Calculated properties

Crystal	Space group	System	Functional	Result
AgCuPtS2	Pmm2	-	r2SCAN+rVV10	energy relative to competing phases 28 meV/atom
SbO(PO4)	C2/c	(110) surface plane	r2SCAN+rVV10	E_surf 1.2 J m-2
NaCuSn2F10·2H2O	P1	-	r2SCAN	shear modulus G 10 GPa; tensile modulus 25 GPa
Mn2TiGe	Fm-3m	-	r2SCAN+rVV10	largest atomic magnetic moment 3.10 Bohr magnetons; magnetisation μ0M 1.00 T; Fermi-level spin polarization magnitude 9 %
Mn3Ni	P63/mmc	-	r2SCAN	largest atomic magnetic moment 3.70 Bohr magnetons; magnetisation μ0M 0.80 T; Fermi-level spin polarization magnitude 39 %; lowest energy among non-FM spin configurations, referenced to FM -199 meV per magnetic atom
LaYIn4	P6/mmm	-	r2SCAN	formation energy -0.6 eV/atom
Ti2Se5	P2_1/m	-	r2SCAN	formation energy -1.1 eV/atom
Y3MnO6	R-3	-	r2SCAN+U	theoretical Eg^dir 0.99 eV
calcium nitride	C2/m	-	r2SCAN	bulk elastic modulus 75 GPa
CuAl2PN4	I-42m	temperature: 300, mass of: Cu, mass: 27.0	Boltzmann equation in PET-MAD, on a structure that the potential relaxed and DFT didn't, with Cu's mass set to 27	mean phonon thermal conductivity at 300 K from ML-potential Boltzmann transport with mass substitution on one element 48.57 W m⁻¹ K⁻¹; lattice thermal conductivity along the most conductive direction at 300 K from the Boltzmann transport equation (machine-learned potential, atomic mass of one element changed) 60.21 W m⁻¹ K⁻¹; phonon thermal conductivity κph in the lowest-κ direction at 300 K, from the Boltzmann equation with an ML potential and a modified mass for one element 42.75 W m⁻¹ K⁻¹; ratio of maximum to minimum directional lattice thermal conductivity at 300 K from the Boltzmann transport equation with a machine learning potential and a modified atomic mass for one element 1.41; average κL at 300 K without isotope scattering (MLIP, BTE, one element's mass altered) 48.74 W m⁻¹ K⁻¹; mean relative phonon linewidth at 300 K (BTE, machine-learning potential, one element's mass changed) 0.98 %
molybdenum dinitride	P6_3/mmc	-	r2SCAN	average volume per atom 9 Å^3/atom
SrMo2O6	Pnma	-	r2SCAN	net magnetization 0.0 μB per atom